{"formula": "4H-CSi", "case": "P-for-C substitution paired with a Mg-for-Si substitution, 4H, q = +1, approximately C_3v", "xc": "HSE06 at r2SCAN's lattice", "remark": "the ground state's spin is unsure", "Mg–C separation averaged over 3 neighbours of the defect's magnesium atom (96-site supercell, single-k-point sampling) [Å]": 2.078}